Simulation summary

With r2SCAN+rVV10, we obtain for a Cl atom (bonded to Zn; one of 2 alike) of gaseous zinc dichloride (ZnCl2) (isolated molecule) a bond length Cl-Zn of 2.05 Å.